Computed values

Co1 Mn2 Pd3 Pt2 [#38] was studied in PET-OMat-S (machine-learned potential), where its lowest optical phonon at the zone centre (negative if imaginary) equals 80.64 cm⁻¹.

Within BLYP, Co1 Ge1 Hf1 [#62] (+2.4% biaxial strain in the (001) plane) (remark: doubtful: the average over energy may be far from the value at the Fermi level itself, and can even change the other way) is found to have a density of states within about 0.4 eV of the Fermi level of 0.709 states/eV per atom.

Within MACE-MPA-0 (machine-learned potential), Pb2BiNbO6 [C2/m] is found to have a lowest optical phonon at the zone centre (negative if imaginary) of -45.09 cm⁻¹.

Within HISS, Fe2P-type palladium silicide (-1% biaxial strain in the (10-10) plane) is found to have a calculated band gap of 0.00 eV. In the lab, unstrained Pd2Si (P-62m) shows a band gap of 0 eV (a metal, no gap).

Within AM05, Cu2MnZrS4 [Fmm2] is found to have a mean electron effective mass of 0.91 electron masses.

Cu3 Mg4 Pd1 [#123] was studied in DFT-LDA, where its density of states within about 0.2 eV of the Fermi level equals 0.317 states/eV per atom.

Within BLYP, BaZrV2O8 [P-3m1] is found to have a mean electron effective mass of 1.12 electron masses.

VFeCoNi [Pmmm] (on the lattice of VFeCoAg) was studied in PBEsol+SOC (remark: doubtful), where its density of states within about 0.2 eV of the Fermi level equals 0.650 states/eV per atom, its largest spin moment on one atom equals 2.092 μB and its largest orbital moment on one atom, in size equals 0.051 μB.

ordered Cd0.4Hg0.2Zn0.4Te [#119] (on the lattice of Mg2HgZn2Te5) was studied in PET-MAD-S 1.6+D3(BJ) (machine-learned potential), where its bulk modulus equals 48 GPa.

TmAgSe2 [P-421m] was studied in r2SCAN meta-GGA, where its volume equals 24.2 Å³ per atom.

Within DFT-LDA, C1 Si4 Sn3 [#8] is found to have a calculated band gap of 0.00 eV.

Ca1 K2 Se2 [#164] (+1.6% biaxial strain in the (10-10) plane) was studied in HSE06 hybrid DFT, where its mean electron effective mass equals 0.27 electron masses.

Within GGA-PBEsol, Fe4 Hf1 Ta1 [#164] (remark: doubtful: two programs disagree under PBEsol) is found to have a density of states within about 0.4 eV of the Fermi level of 1.188 states/eV per atom.

Within SevenNet-l3i5 (machine-learned potential), MnFe6Ge6 [P6/mmm] (-2% uniaxial strain along [11-20]) is found to have a volume of 13.4 Å³ per atom.

Within PET-OMat-S (machine-learned potential), Ti2Mn2Co2AlGe [P-4m2] is found to have a lowest optical phonon at the zone centre (negative if imaginary) of 171.6 cm⁻¹.

Within HSE06 hybrid DFT, Mn1 Na2 O8 P2 Sr1 [#164] (on the lattice of Na2BaMnP2O8) is found to have a net magnetic moment of 0.36 μB per atom.